- (001)-oriented polar orthorhombic Hf0.5Zr0.5O2 film (space group Pca2_1) between two short-circuited CoAl(110) electrodes, 8 cation planes thick, ordered alloy, CsCl-type CoAl strained to fit the film, abrupt single-domain model, polarization counted from cubic fluorite, polarized from bottom to top, with one O vacancy in the outermost layer at the bottom interface, one per 79 Å², neutral cell, planes counted from the interface that the polarization points away from: r²SCAN+rVV10 (remark: not checked against measurements; the electrode is strained by up to 6.9%) mean cation Bader charge in cation plane 7 2.67 e, mean cation Bader charge in cation plane 8 2.38 e
- wurtzite-phase Al0.67Sc0.33N (0001) layer between two grounded Ti-terminated TiN (111) contacts, 8 cation planes thick, ordered alloy with zigzag chains of the rarer cation, rock-salt TiN strained to fit the film, abrupt single-domain model, with 1/3 H added for each outermost cation at its top interface, polarized toward the top interface, planes counted from the interface that the polarization points away from: r²SCAN+rVV10 (remark: not checked against measurements; the electrode is strained by up to 5.6%) mean cation Bader charge in cation plane 7 2.23 e, mean cation Bader charge in cation plane 8 1.82 e
- short-circuited RuO2(100)/Hf0.5Zr0.5O2(001)/RuO2(100) capacitor with a polar Pca2_1 film and O-terminated electrodes, 8 cation planes thick, ordered alloy, rutile RuO2 strained to fit the film, abrupt single-domain model, polarization counted from cubic fluorite, with 1 O removed for each outermost cation at its top interface, polarized toward the top interface, planes counted from the interface that the polarization points away from: r²SCAN+rVV10 (remark: not checked against measurements; an electrode reconstructed) mean cation Bader charge in cation plane 7 2.66 e, mean cation Bader charge in cation plane 8 2.57 e
- wurtzite-phase AlN (0001) layer between two grounded Ni-terminated NiSi2 (001) contacts, 8 cation planes thick, fluorite-type NiSi2 strained to fit the film, abrupt single-domain model, polarized from bottom to top, with one N vacancy in the outermost layer at the bottom interface, one per 75 Å², neutral cell, planes counted from the interface that the polarization points away from: r²SCAN+rVV10 (remark: not checked against measurements; an electrode reconstructed) mean cation Bader charge in cation plane 7 2.39 e, mean cation Bader charge in cation plane 8 2.29 e